1. N dangling bond back-bonded to two Si with H added, near the interface of Si3N4 with the polar faces of GaN, 3.4 Å deep in a-Si3N4 on N-face GaN (000-1), interface 2: HSE06 (remark: one site in one model; a lower structure may be missing; not checked against measurements) energy gained by binding H, relative to interstitial H 1.8 Å into a-Si3N4, for E_F at the centre of the GaN gap 0.21 eV, E_b (>0 bound) vs. interstitial H at 1.8 Å in a-Si3N4, E_F = E_CBM(GaN) 0.31 eV